Relaxed structures from a DFT study of an As vacancy near the interface of Al2O3 on Ga-terminated GaAs(001)

They can include metastable forms and reference structures, such as a clean host or a free molecule. Learned potentials proposed many of the starting structures, and made any amorphous part.

A periodic cell (Al56As47Ga56H2O95, charge +2, net moment 1 μB), relaxed in HSE06:
256
Lattice="11.3358 0 0 0 11.3358 0 -0.0466 0.1965 31.2178" pbc="T T T"
Ga 8.663 8.701 0.135
Ga 8.154 2.747 0.231
Ga 2.566 8.824 0.208
O 1.715 4.082 0.254
Ga 5.793 5.503 0.297
Ga 0.133 11.255 0.297
Ga 5.257 0.472 0.468
Ga 2.856 2.9 0.963
As 9.808 4.294 1.371
As 1.249 7.153 1.461
As 7.062 7.266 1.472
As 4.09 10.056 1.697
As 9.893 10.056 1.728
As 1.33 1.333 1.916
As 6.955 1.47 1.862
As 4.365 4.447 1.938
Ga 8.456 5.745 2.886
Ga 11.219 2.978 2.962
Ga 2.68 5.84 3.004
Ga 11.285 8.53 3.028
Ga 5.597 8.597 2.965
Ga 8.45 0.055 3.16
Ga 5.693 2.972 3.308
Ga 2.78 11.348 3.286
As 1.325 4.351 4.441
As 9.844 7.12 4.438
As 4.155 7.224 4.446
As 9.844 1.567 4.492
As 6.995 9.957 4.491
As 4.201 1.511 4.606
As 7.132 4.439 4.557
As 1.307 9.923 4.577
Ga 5.64 0.065 5.929
Ga 11.259 0.118 5.89
Ga 2.73 2.949 5.918
Ga 8.485 2.966 5.948
Ga 11.267 5.748 5.886
Ga 5.57 5.791 5.862
Ga 8.428 8.544 5.856
Ga 2.766 8.56 5.946
As 7.008 1.532 7.347
As 4.187 4.362 7.315
As 7.037 7.158 7.346
As 9.85 9.963 7.31
As 1.338 1.501 7.35
As 9.882 4.355 7.378
As 1.343 7.153 7.354
As 4.172 10.044 7.356
Ga 8.646 0.279 8.583
Ga 5.375 8.377 8.584
Ga 2.765 5.741 8.746
Ga 2.748 0.096 8.792
Ga 11.277 2.922 8.77
Ga 5.586 2.955 8.764
Ga 8.424 5.721 8.787
Ga 11.302 8.61 8.771
As 9.84 7.193 10.15
As 4.216 1.487 10.168
As 1.373 4.324 10.159
As 7.017 4.322 10.216
As 4.148 7.16 10.249
As 1.367 10.001 10.228
As 9.875 1.497 10.252
Ga 5.626 0.11 11.633
Ga 2.765 2.906 11.586
Ga 5.62 5.76 11.623
Ga 11.309 5.767 11.558
Ga -0.014 0.089 11.664
Ga 8.4 2.88 11.652
Ga 2.756 8.598 11.704
Ga 8.587 8.458 11.793
As 9.909 4.317 12.922
As 4.151 4.342 12.959
As 4.273 10.01 13.039
As 7.021 1.449 13.11
As 1.39 1.536 13.062
As 1.329 7.122 13.063
As 6.945 7.252 13.065
As 9.902 10.01 13.085
Ga 8.509 5.758 14.258
Ga 2.904 0.173 14.449
Ga 5.485 2.947 14.42
Ga 11.288 2.993 14.459
Ga 2.789 5.699 14.47
Ga -0.008 8.578 14.543
Ga 8.433 11.315 14.544
Ga 5.534 8.623 14.656
As 6.999 4.447 15.574
As 9.886 1.497 15.807
As 9.836 7.048 15.837
As 1.607 9.967 15.789
As 3.989 7.2 15.918
As 4.13 1.646 15.998
As 1.368 4.319 15.969
As 7.09 9.954 16.111
Ga 8.237 2.903 16.906
Ga 0.241 0.197 16.987
Ga 5.616 5.827 17.057
Ga 5.829 0.412 17.257
Ga 0.173 5.987 17.348
Ga 8.202 8.011 17.375
Ga 2.379 2.724 17.637
Ga 2.627 8.61 17.758
O 7.014 1.787 17.88
O 0.891 7.7 17.906
H 5.034 4.728 18.01
O 6.653 7.165 17.954
O 1.304 1.233 18.189
O 11.181 10.41 18.426
O 8.714 3.708 18.457
O 4.313 8.408 18.637
O 4.792 11.258 18.702
Al 11.089 8.71 18.829
O 11.259 5.083 18.925
O 9.417 8.01 18.865
O 2.842 3.889 19.003
O 2.334 9.985 19.225
Al 7.543 2.436 19.511
Al 5.802 7.618 19.561
Al 1.121 11.289 19.577
Al 10.029 3.88 19.693
Al 4.054 9.758 19.807
Al 5.205 0.802 20.136
O 6.383 3.78 20.074
Al 4.38 4.049 20.106
Al 1.376 4.762 20.15
O 4.902 6.047 20.208
O 6.918 0.766 20.315
O 9.138 2.306 20.301
O 0.345 3.175 20.349
O 1.876 6.608 20.291
O 7.33 6.908 20.4
O 6.068 9.32 20.417
Al 8.868 7.688 20.597
O -0.029 8.602 20.595
O 4.346 2.241 20.713
Al 7.228 5.195 20.813
O 10.895 11.276 20.774
O 9.039 4.917 20.862
O 1.853 0.888 21.001
Al 3.461 6.69 21.052
O 8.729 9.37 21.106
O 3.863 8.435 21.155
Al 7.325 10.505 21.206
O 4.275 11.024 21.19
O 3.064 4.657 21.281
Al 9.736 1.125 21.353
Al 0.564 7.078 21.42
O 0.294 5.299 21.649
Al 10.39 9.803 21.603
Al 0.893 2.21 21.671
Al 3.376 1.194 21.841
O 9.882 7.14 22.051
O 8.564 0.24 22.223
Al 5.022 9.264 22.272
Al 9.982 5.266 22.399
O 6.748 5.2 22.523
O 10.762 1.849 22.615
O 2.168 2.729 22.816
O 6.468 10.323 22.838
O 3.543 6.556 22.916
Al 2.977 4.475 23.04
O 1.048 7.684 23.022
O 6.042 7.868 23.041
O 6.671 2.104 23.266
O 9.015 3.855 23.312
Al 5.387 6.182 23.336
O 10.745 9.684 23.332
O 3.985 0.845 23.467
Al 7.223 3.79 23.509
O 4.625 4.377 23.621
O 3.718 9.398 23.604
Al 7.66 0.343 23.758
Al 10.649 7.621 23.835
Al 2.641 7.917 23.803
Al 9.834 2.457 24
O 10.63 5.825 24.025
Al 7.142 8.851 24.098
O 1.487 0.678 24.276
Al 5.336 1.611 24.282
Al 0.378 10.659 24.48
Al 3.077 10.889 24.461
Al 1.532 2.559 24.613
O 2.02 4.43 24.555
O 8.244 10.184 24.567
O 8.773 7.808 24.687
O 8.758 1.392 24.838
O 11.154 3.08 24.954
O 1.762 9.682 25.018
O 5.297 6.28 25.086
O 6.423 0.491 25.214
O 6.81 4.207 25.154
Al 5.002 4.452 25.41
Al 10.869 4.799 25.393
O 4.674 2.645 25.515
O 2.316 7.177 25.472
Al 9.48 9.38 25.504
O 11.017 8.171 25.574
O 6.115 8.948 25.626
O 10.604 10.775 25.829
O 3.989 11.389 25.938
Al 2.238 5.454 26.008
Al 1.331 8.459 26.233
O 9.392 5.126 26.33
Al 5.853 7.328 26.347
Al 7.785 1.153 26.414
O 2.023 2.292 26.374
Al 5.646 10.516 26.367
Al 8.963 7.092 26.499
Al 3.7 1.724 26.597
O 3.745 4.864 26.646
Al 7.602 4.569 26.702
O 0.622 5.224 26.733
O 7.342 6.499 26.82
O 7.921 2.781 27.038
O 8.877 8.904 27.099
O 4.606 7.229 27.586
Al 10.53 11.082 27.555
O 6.667 11.496 27.615
O 9.063 0.677 27.804
Al 0.859 2.293 27.77
O 6.047 4.527 27.79
O 2.085 9.012 27.755
O 4.832 9.832 27.847
O 0.69 0.552 28.026
O 10.674 3.158 27.989
O 9.95 6.909 27.991
Al 10.408 5.166 28.08
O 4.347 1.679 28.212
Al 4.506 5.532 28.252
Al 9.013 2.659 28.42
Al 3.745 8.539 28.387
O 11.007 9.698 28.512
O 8.632 4.51 28.747
Al 9.664 8.539 28.747
Al 4.844 11.319 28.75
Al 1.425 10.355 28.901
O 1.853 2.824 29.125
O 3.065 5.341 29.152
Al 7.695 11.456 29.201
Al 6.957 4.87 29.268
O 3.029 11.283 29.282
Al 3.134 1.707 29.519
O 0.107 5.341 29.573
O 5.703 6.05 29.718
O 8.42 9.845 29.712
Al 1.717 4.561 29.791
O 8.295 1.85 29.875
O 3.514 8.464 30.067
O 6.009 11.454 30.08
H 10.761 0.983 30.409
O 9.782 7.723 30.463
O 1.176 10.152 30.694
O 6.905 4.235 30.909
O 3.922 1.96 31.054
Ga 10.854 6.258 31.107

A periodic cell (Al56As47Ga56H2O95, charge +1), relaxed in HSE06:
256
Lattice="11.3358 0 0 0 11.3358 0 -0.0466 0.1965 31.2178" pbc="T T T"
O 1.71 4.081 0.248
Ga 8.647 8.693 0.151
Ga 2.548 8.822 0.228
Ga 8.135 2.739 0.253
Ga 5.778 5.496 0.314
Ga 0.112 11.25 0.317
Ga 5.228 0.462 0.489
Ga 2.833 2.895 0.981
As 9.781 4.29 1.399
As 1.226 7.154 1.478
As 7.041 7.261 1.492
As 4.05 10.058 1.733
As 9.869 10.052 1.744
As 1.302 1.333 1.935
As 6.931 1.458 1.876
As 4.345 4.44 1.953
Ga 8.425 5.737 2.932
Ga 11.181 2.961 3.004
Ga 2.658 5.834 3.023
Ga 5.579 8.605 2.994
Ga 11.258 8.527 3.061
Ga 8.421 0.043 3.192
Ga 5.665 2.959 3.331
Ga 2.72 11.34 3.338
As 9.807 1.55 4.533
As 1.295 4.347 4.455
As 9.811 7.13 4.472
As 4.127 7.227 4.453
As 6.974 9.952 4.531
As 4.172 1.5 4.628
As 7.11 4.405 4.595
As 1.224 9.931 4.64
Ga 2.692 2.937 5.935
Ga 11.237 5.746 5.907
Ga 5.542 5.783 5.865
Ga 8.44 8.58 5.932
Ga 5.638 0.094 5.976
Ga 11.13 0.084 6.021
Ga 8.444 2.913 6.022
Ga 2.727 8.561 5.956
As 4.144 4.376 7.31
As 7.025 7.137 7.344
As 1.306 1.485 7.368
As 7.016 1.481 7.442
As 9.863 4.341 7.393
As 1.3 7.168 7.367
As 4.144 10.043 7.351
As 9.652 10.043 7.509
Ga 5.331 8.34 8.538
Ga 5.547 2.947 8.725
Ga 2.748 0.109 8.813
Ga 11.22 2.871 8.791
Ga 2.721 5.738 8.75
Ga 8.403 5.701 8.806
Ga 11.246 8.654 8.759
Ga 8.088 11.33 9.151
As 9.864 7.164 10.145
As 9.81 1.439 10.226
As 4.258 1.468 10.173
As 1.366 4.28 10.151
As 7.015 4.28 10.214
As 4.138 7.143 10.238
As 1.365 9.998 10.229
Ga 6.013 11.352 11.251
Ga -0.018 0.121 11.634
Ga 2.803 2.886 11.571
Ga 5.642 5.749 11.592
Ga 0.021 5.76 11.558
Ga 8.459 2.872 11.665
Ga 2.819 8.644 11.698
Ga 8.68 8.407 11.834
As 4.173 4.344 12.945
As 9.949 4.331 12.929
As 4.449 10.094 12.868
As 7.029 1.424 13.048
As 1.42 1.528 13.048
As 1.379 7.144 13.043
As 6.972 7.244 13.044
As 9.945 10.017 13.091
Ga 3.009 0.159 14.349
Ga 8.539 5.76 14.256
Ga 5.523 2.923 14.367
Ga -0.008 2.99 14.448
Ga 2.821 5.711 14.449
Ga 0.043 8.583 14.533
Ga 8.447 11.336 14.507
Ga 5.554 8.669 14.569
As 7.021 4.433 15.55
As 1.683 9.986 15.743
As 9.918 1.494 15.793
As 9.869 7.06 15.83
As 4.038 7.229 15.869
As 4.163 1.641 15.964
As 1.403 4.328 15.959
As 7.112 9.962 16.079
Ga 8.263 2.898 16.891
Ga 0.295 0.199 16.951
Ga 5.65 5.845 17.016
Ga 5.85 0.409 17.233
Ga 0.2 5.987 17.334
Ga 8.227 8.035 17.35
Ga 2.418 2.728 17.606
Ga 2.667 8.612 17.705
O 7.034 1.785 17.873
O 6.687 7.172 17.942
O 0.929 7.7 17.894
H 5.042 4.778 17.992
O 1.337 1.24 18.173
O 11.221 10.413 18.396
O 8.731 3.704 18.451
O 4.334 8.399 18.633
O 4.819 11.249 18.688
Al 11.125 8.714 18.809
O 11.276 5.086 18.921
O 9.445 8.025 18.854
O 2.867 3.883 18.994
O 2.357 9.989 19.207
Al 7.562 2.442 19.496
Al 5.827 7.616 19.54
Al 1.147 11.294 19.549
Al 10.044 3.882 19.685
Al 4.065 9.753 19.792
Al 5.226 0.797 20.118
O 6.396 3.782 20.066
Al 4.396 4.046 20.096
Al 1.393 4.758 20.141
O 4.926 6.051 20.214
O 6.937 0.763 20.311
O 9.149 2.31 20.302
O 0.359 3.175 20.345
O 1.891 6.601 20.289
O 7.353 6.91 20.391
O 6.082 9.313 20.423
Al 8.89 7.696 20.577
O -0.006 8.603 20.582
O 4.365 2.235 20.704
Al 7.237 5.2 20.807
O 10.905 11.28 20.757
O 9.05 4.917 20.858
O 1.867 0.885 20.995
Al 3.478 6.695 21.043
O 8.747 9.375 21.1
O 3.862 8.442 21.153
Al 7.339 10.505 21.203
O 4.295 11.021 21.18
Al 9.744 1.123 21.346
O 3.082 4.652 21.275
Al 0.578 7.076 21.412
O 0.307 5.298 21.647
Al 10.414 9.803 21.587
Al 0.904 2.205 21.665
Al 3.396 1.185 21.825
O 9.897 7.144 22.041
O 8.572 0.245 22.225
Al 5.031 9.267 22.259
Al 9.993 5.268 22.391
O 6.754 5.202 22.52
O 10.771 1.847 22.611
O 2.17 2.733 22.815
O 6.478 10.324 22.838
O 3.551 6.557 22.91
Al 2.983 4.473 23.033
O 1.056 7.685 23.016
O 6.045 7.87 23.042
O 6.673 2.107 23.271
O 9.019 3.856 23.31
Al 5.391 6.184 23.333
O 10.756 9.689 23.32
O 3.99 0.846 23.46
Al 7.228 3.794 23.511
O 4.63 4.378 23.621
O 3.724 9.402 23.598
Al 7.664 0.345 23.757
Al 10.657 7.625 23.825
Al 2.65 7.918 23.795
Al 9.838 2.455 23.993
O 10.63 5.829 24.022
Al 7.142 8.856 24.099
O 1.489 0.681 24.274
Al 5.337 1.612 24.284
Al 0.381 10.661 24.477
Al 3.08 10.893 24.455
Al 1.533 2.565 24.609
O 2.025 4.433 24.551
O 8.248 10.186 24.569
O 8.772 7.809 24.688
O 8.761 1.394 24.839
O 11.154 3.084 24.949
O 1.767 9.686 25.013
O 5.296 6.285 25.084
O 6.425 0.491 25.216
O 6.811 4.213 25.156
Al 5.002 4.455 25.411
Al 10.861 4.802 25.391
O 4.673 2.646 25.517
O 2.318 7.179 25.466
Al 9.482 9.378 25.506
O 11.021 8.177 25.565
O 6.112 8.953 25.629
O 10.607 10.773 25.829
O 3.989 11.394 25.934
Al 2.235 5.456 26.006
Al 1.333 8.462 26.227
O 9.385 5.129 26.328
Al 5.847 7.331 26.349
Al 7.786 1.15 26.417
O 2.017 2.294 26.372
Al 5.643 10.521 26.374
Al 8.954 7.094 26.501
Al 3.695 1.727 26.599
O 3.743 4.867 26.642
Al 7.598 4.569 26.712
O 0.618 5.227 26.727
O 7.334 6.503 26.823
O 7.911 2.778 27.038
O 8.875 8.906 27.099
O 4.6 7.235 27.589
Al 10.524 11.081 27.557
O 6.663 11.495 27.619
O 9.059 0.679 27.802
Al 0.848 2.294 27.769
O 6.034 4.529 27.789
O 2.074 9.015 27.754
O 4.819 9.836 27.849
O 0.681 0.553 28.026
O 10.662 3.159 27.987
O 9.942 6.91 27.991
Al 10.395 5.168 28.085
O 4.334 1.677 28.217
Al 4.492 5.536 28.255
Al 9.001 2.653 28.424
Al 3.732 8.54 28.393
O 10.996 9.698 28.519
O 8.611 4.511 28.737
Al 9.652 8.539 28.758
Al 4.823 11.317 28.763
Al 1.411 10.353 28.914
O 1.843 2.83 29.119
O 3.031 5.36 29.126
Al 7.677 11.454 29.215
Al 6.936 4.862 29.276
O 3.012 11.286 29.284
Al 3.117 1.71 29.526
O 0.084 5.338 29.581
O 5.674 6.033 29.727
O 8.405 9.841 29.717
Al 1.7 4.566 29.79
O 8.277 1.847 29.878
O 3.493 8.479 30.07
O 5.987 11.45 30.091
H 10.749 0.972 30.415
O 9.762 7.716 30.467
O 1.162 10.152 30.704
O 6.892 4.228 30.914
O 3.899 1.957 31.062
Ga 10.835 6.249 31.129

A periodic cell (Al56As47Ga56H2O95, charge -1), relaxed in HSE06:
256
Lattice="11.3358 0 0 0 11.3358 0 -0.0466 0.1965 31.2178" pbc="T T T"
O 1.753 4.083 0.236
Ga 8.67 8.686 0.178
Ga 8.16 2.736 0.281
Ga 5.808 5.492 0.349
Ga 2.562 8.826 0.251
Ga 0.137 11.26 0.352
Ga 5.257 0.479 0.509
Ga 2.86 2.903 1.002
As 9.806 4.282 1.423
As 1.249 7.154 1.502
As 7.079 7.242 1.528
As 4.104 10.049 1.728
As 9.884 10.058 1.762
As 6.946 1.48 1.913
As 1.346 1.33 1.964
As 4.372 4.439 1.985
Ga 11.21 2.954 3.042
Ga 8.454 5.702 3.006
Ga 5.621 8.603 3.041
Ga 2.7 5.849 3.074
Ga 11.275 8.53 3.097
Ga 8.425 0.034 3.231
Ga 5.7 2.997 3.411
Ga 2.802 11.339 3.352
As 9.815 1.552 4.546
As 1.331 4.346 4.473
As 9.825 7.125 4.504
As 4.186 7.221 4.499
As 1.313 9.917 4.623
As 6.996 9.949 4.584
As 4.235 1.494 4.675
As 7.136 4.42 4.72
Ga 11.253 5.727 5.934
Ga 11.23 0.095 5.951
Ga 2.754 2.952 5.964
Ga 5.622 5.892 6.045
Ga 8.418 8.524 6.014
Ga 2.796 8.562 6.005
Ga 5.652 0.069 6.091
Ga 8.443 2.831 6.134
As 1.297 1.536 7.347
As 4.236 4.335 7.359
As 9.84 4.363 7.415
As 1.389 7.103 7.352
As 4.155 10.011 7.424
As 9.867 9.971 7.38
As 7.13 1.293 7.62
As 6.925 7.371 7.593
Ga -0.001 8.558 8.742
Ga 2.709 0.117 8.755
Ga 5.638 2.869 8.785
Ga 11.244 2.929 8.803
Ga 2.817 5.733 8.782
Ga 8.389 5.798 8.799
Ga 5.522 8.986 9.227
Ga 8.543 10.998 9.236
As 4.185 1.459 10.162
As 9.896 1.473 10.236
As 1.376 4.327 10.156
As 7.018 4.326 10.221
As 4.145 7.193 10.229
As 9.859 7.21 10.154
As 1.359 9.999 10.228
Ga 8.521 9.023 11.217
Ga 5.564 10.964 11.17
Ga 11.275 5.754 11.544
Ga 8.378 2.803 11.621
Ga 2.789 2.915 11.571
Ga 5.647 5.847 11.604
Ga 0.009 0.135 11.681
Ga 2.724 8.546 11.703
As 7.084 7.456 12.827
As 6.906 1.24 12.871
As 9.863 4.3 12.897
As 4.193 4.359 12.926
As 4.231 10.006 13.006
As 9.916 9.998 13.026
As 1.419 1.569 13.075
As 1.297 7.085 13.071
Ga 8.478 5.861 14.116
Ga 5.53 2.852 14.27
Ga 2.92 0.173 14.418
Ga 11.263 3.002 14.427
Ga 2.801 5.682 14.432
Ga 8.416 11.325 14.407
Ga 5.587 8.596 14.497
Ga 11.295 8.577 14.485
As 7.002 4.443 15.446
As 9.852 1.491 15.763
As 9.819 7.045 15.804
As 4.039 7.197 15.849
As 1.588 9.972 15.752
As 1.362 4.319 15.946
As 4.153 1.655 15.96
As 7.094 9.958 16.035
Ga 8.222 2.929 16.846
Ga 0.221 0.2 16.947
Ga 5.642 5.797 16.981
Ga 5.833 0.396 17.194
Ga 0.162 5.983 17.303
Ga 8.198 8.04 17.313
Ga 2.39 2.73 17.576
Ga 2.661 8.583 17.633
O 6.998 1.803 17.856
O 6.673 7.143 17.926
O 0.909 7.683 17.89
H 5.073 4.734 18.004
O 1.298 1.242 18.163
O 8.703 3.704 18.434
O 11.179 10.419 18.417
O 4.317 8.388 18.63
O 4.813 11.22 18.668
O 9.427 8.028 18.842
Al 11.111 8.71 18.789
O 11.253 5.085 18.911
O 2.832 3.885 18.991
O 2.33 9.991 19.201
Al 7.554 2.451 19.46
Al 5.818 7.606 19.505
Al 1.133 11.298 19.525
Al 10.026 3.883 19.662
Al 4.026 9.745 19.766
Al 5.226 0.782 20.08
O 6.39 3.78 20.07
Al 4.386 4.044 20.062
Al 1.379 4.752 20.108
O 4.924 6.054 20.202
O 6.934 0.75 20.295
O 9.138 2.308 20.283
O 0.341 3.175 20.34
O 1.886 6.589 20.279
O 7.347 6.91 20.384
O 6.076 9.298 20.437
Al 8.882 7.703 20.557
O -0.019 8.594 20.572
O 4.361 2.222 20.668
Al 7.227 5.202 20.798
O 10.902 11.287 20.77
O 9.04 4.91 20.853
O 1.862 0.89 20.987
Al 3.474 6.69 21.026
O 3.834 8.441 21.149
O 8.743 9.379 21.101
Al 7.333 10.505 21.194
O 4.295 11.014 21.163
Al 9.734 1.129 21.337
O 3.095 4.65 21.269
Al 0.576 7.074 21.395
O 0.301 5.299 21.639
Al 10.413 9.801 21.574
Al 0.898 2.208 21.656
Al 3.403 1.171 21.791
O 9.883 7.145 22.037
O 8.561 0.257 22.222
Al 5.029 9.267 22.223
Al 9.987 5.271 22.378
O 6.749 5.208 22.518
O 10.761 1.855 22.605
O 2.151 2.749 22.814
O 6.475 10.326 22.837
O 3.549 6.556 22.903
Al 2.981 4.476 23.024
O 1.052 7.686 23.004
O 6.038 7.875 23.038
O 6.667 2.115 23.272
O 9.012 3.862 23.31
Al 5.387 6.189 23.325
O 10.751 9.69 23.313
O 3.983 0.857 23.441
Al 7.221 3.802 23.51
O 4.628 4.38 23.622
O 3.723 9.409 23.583
Al 7.659 0.351 23.753
Al 10.65 7.627 23.812
Al 2.65 7.922 23.775
Al 9.834 2.463 23.987
O 10.626 5.831 24.015
Al 7.129 8.871 24.089
O 1.484 0.686 24.268
Al 5.328 1.616 24.278
Al 3.078 10.898 24.438
Al 0.377 10.664 24.466
Al 1.529 2.575 24.601
O 2.028 4.442 24.552
O 8.243 10.193 24.57
O 8.769 7.815 24.686
O 8.761 1.397 24.835
O 11.15 3.092 24.946
O 1.765 9.691 24.999
O 5.299 6.29 25.078
O 6.421 0.499 25.211
O 6.813 4.217 25.161
Al 5.004 4.459 25.408
Al 10.861 4.811 25.389
O 4.668 2.648 25.516
O 2.322 7.187 25.456
Al 9.479 9.38 25.501
O 11.022 8.177 25.556
O 6.108 8.961 25.627
O 10.61 10.772 25.824
O 3.986 11.399 25.918
Al 2.24 5.464 26.007
Al 1.335 8.468 26.215
O 9.387 5.136 26.327
Al 5.85 7.336 26.342
Al 7.793 1.147 26.416
O 2.014 2.296 26.367
Al 5.644 10.531 26.376
Al 8.957 7.1 26.503
Al 3.691 1.726 26.597
O 3.751 4.876 26.637
Al 7.601 4.571 26.722
O 0.62 5.236 26.723
O 7.335 6.509 26.82
O 7.913 2.777 27.038
O 8.882 8.91 27.099
O 4.613 7.244 27.592
Al 10.532 11.078 27.555
O 6.683 11.489 27.611
O 2.075 9.022 27.741
O 9.073 0.684 27.795
Al 0.851 2.295 27.77
O 6.037 4.534 27.794
O 4.814 9.85 27.846
O 0.686 0.553 28.024
O 10.664 3.162 27.987
O 9.941 6.915 27.993
Al 10.394 5.173 28.095
O 4.334 1.672 28.214
Al 4.496 5.546 28.262
Al 9.004 2.649 28.426
Al 3.728 8.546 28.387
O 11.002 9.698 28.519
O 8.605 4.513 28.723
Al 9.653 8.544 28.774
Al 4.814 11.316 28.783
Al 1.414 10.35 28.93
O 1.854 2.84 29.107
O 3.004 5.394 29.085
Al 7.684 11.451 29.223
Al 6.933 4.851 29.289
O 3.008 11.295 29.289
Al 3.122 1.719 29.536
O 0.082 5.334 29.588
O 5.661 6.01 29.747
O 8.415 9.836 29.72
Al 1.706 4.578 29.785
O 8.286 1.843 29.878
O 3.478 8.5 30.059
O 5.998 11.458 30.088
H 10.791 0.985 30.436
O 9.78 7.717 30.471
O 1.169 10.152 30.714
O 6.916 4.222 30.921
O 3.922 1.966 31.058
Ga 10.853 6.248 31.16
